| crystal | space group | case | theory | remark | result |
|---|---|---|---|---|---|
| gamma-Nb4N3 | - | (100) surface plane | r2SCAN meta-GGA | - | work function 3.10 eV |
| trigonal Mn5Ta4O15 | P3c1 | - | HSE06 hybrid DFT | - | formation energy -2.56 eV/atom |
| Bi2Sc3SbO12 | P-1 | (11-1) surface | r2SCAN+rVV10 | about 0.7 eV less on a face of like energy | χ (semilocal DFT) 6.33 eV; IE (semilocal DFT) 7.84 eV |
| marcasite-type cobalt pernitride | - | - | r2SCAN meta-GGA | - | formation energy 0.10 eV/atom |
| cubic strontium indate | Fd-3m | - | r2SCAN meta-GGA | - | net magnetic moment μ 0.00 μB/atom |
| triclinic Mg4Fe8(PO4)(SO4)7F8 | P1 | - | r2SCAN+U | - | elastic shear modulus 34 GPa; tensile modulus 88 GPa |
| rhombohedral Zr8C5 | R-3m | - | r2SCAN meta-GGA | - | volume 16.1 Å^3/atom |
| orthorhombic gold | Pmmm | - | r2SCAN+rVV10 | - | formation energy 0.06 eV/atom |
| hexagonal Zr2PbN | P63/mmc | (10-12) surface plane | r2SCAN meta-GGA | - | work function 3.54 eV |
| monoclinic SrSnAs2 | P21/c | - | r2SCAN meta-GGA | - | D_calc 4.78 g/cm^3; energy of cohesion 3.35 eV/atom |
| LiRe3N6 | P63/mcm | - | r2SCAN meta-GGA | - | bulk modulus B_0 123 GPa |
| tetragonal Lu2CuAl | P4/mmm | (111) surface plane | GGA-PBEsol | - | surface formation energy 1.48 J m-2 |
| monoclinic Y5Ge4Se14 | C2/m | - | r2SCAN meta-GGA | - | formation energy -1.25 eV/atom |
| cubic Cd3BeTe4 | P-43m | Ag_i center | r2SCAN+rVV10 | may include the filling of a band | binding energy E_b of one inserted Ag atom -2.08 eV |
| hP16-WB3 | P63/mmc | (10-11) surface | r2SCAN meta-GGA | - | surface formation energy 2.92 J m-2 |
| monoclinic Bi23MoSbAs7Te24 | Cm | - | HSE06 hybrid DFT | - | calculated energy band gap 0.37 eV |
| monoclinic RhBiSb | P21/c | (010) surface plane | r2SCAN meta-GGA | - | work function 4.51 eV |
| trigonal Ag4Au9Ga2 | P31m | slab: large | r2SCAN meta-GGA | +0.90 eV on another face | E_ads(COOH) − E_ads(HCOO) (r2SCAN) 0.29 eV |
| monoclinic MgTi3V2Si2O16 | P21/c | - | HSE06 hybrid DFT | - | calculated min. direct gap 4.23 eV |
| Ta4C3As2 | P-3m1 | - | r2SCAN meta-GGA | - | formation energy -0.51 eV/atom |
| Na6Zn3Si3Se8S4 | I-42m | - | HSE06 hybrid DFT | - | calculated energy band gap 3.28 eV |
| orthorhombic SrCaBN2H | Pnma | - | r2SCAN meta-GGA | - | D_calc 3.08 g/cm^3; energy relative to competing phases 38 meV atom⁻¹; energy of cohesion 4.80 eV/atom |
| monoclinic tin(II) tetrafluoroborate | C2/m | - | r2SCAN+rVV10 | - | D_calc 3.80 g/cm^3; energy relative to competing phases -13 meV atom⁻¹; energy of cohesion 5.02 eV/atom |
| triclinic Nd7B8C8Te2SeS2 | P1 | - | r2SCAN+rVV10 | - | D_calc 6.16 g/cm^3; energy relative to competing phases 26 meV atom⁻¹; electronic density of states at the Fermi level N(E_F) 0.14 per eV per atom |